Computed values

According to DFT-PBEsol, a neutral Mo vacancy in Mo3S3Br in R-3 (28-atom cell) has a near-Fermi-level density of states (DOS, window half-width ≈ 0.4 eV) of 0.451 states/eV per atom.
At the DFT-HSE06 level, ZrPd₁₂Bi₃ in P4/mmm (remark: doubtful: the average over energy may be far from the value at the Fermi level itself, and can even change the other way) shows a near-Fermi-level density of states (DOS, window half-width ≈ 0.4 eV) of 0.415 states/eV per atom.
According to DFT-HSE06, Mo(Sn) in stannite-type Cu₂CdSnS₄ (1 in 5) (remark: doubtful: it includes the strain energy of another functional's geometry) has a substitution energy of 0.49 eV.
According to HSE12, Ge₃Sn₃Si₂ in Cm has a hole conductivity effective mass (directional harmonic mean) of 0.109 m₀.
At the DFT-PBEsol level, a (110) thin film of Ti₅Ru₃ (about 9 Å thick, with Mn for the outermost Ru) shows a workfunction of 4.41 eV.
At the DFT-PBEsol level, a (100) slab of NbFe₄B₂ in Cmmm (8.4 Å film) shows a computed VBM–CBM gap of 0.00 eV.
According to DFT-PBEsol, neutral V(Mo) in MoPd₂ in I4/mmm (27-atom cell) has a near-Fermi-level density of states (DOS, window half-width ≈ 0.4 eV) of 0.803 states/eV per atom.
According to DFT-PBEsol, neutral Nᵢ in SrCa₃Zn₈ in Cm (36-atom cell, from the pure elements) has a formation energy of -0.17 eV.
According to PET-OMat-S (machine-learned potential), Li₁₄MnCuO₉ in P3 has a volume per atom of 9.4 Å³/atom.
According to DFT-PBEsol, Sr(Ce) in Mg₂CeSi₂ in P4/mmm (25% Sr) (remark: doubtful: the average over energy may be far from the value at the Fermi level itself, and can even change the other way) has a near-Fermi-level density of states (DOS, window half-width ≈ 0.4 eV) of 1.333 states/eV per atom.
At the DFT-r2SCAN level, a (101) slab of MgTi in P4/nmm (8.2 Å film) shows a surface energy per unit area of 1.48 J/m².
According to DFT-PBEsol, a (10-10) slab of CmCl₃ in P6₃/m (12.7 Å film) has an ionization potential (IP) of 7.41 eV.